First-principles data

[HSE06 with spin-orbit coupling] Na8Pd4TeS7 (P1): linear coefficient of the conduction edge's spin splitting in HSE06 = 0.05 eV Å, overall share of the conduction edge's spins on one axis in HSE06 = 88 %, excess of the least direct gap over the band gap with spin-orbit coupling in HSE06 = 0.43 eV, overall share of the valence edge's spins on one axis in HSE06 = 70 %, valley splitting of the valence edge in HSE06 = 0.000 meV, share of Rashba's pattern in the conduction edge's spins in HSE06 = 39 %
[HSE06] YTa2NbO6 (Cm): calculated band gap = 0.63 eV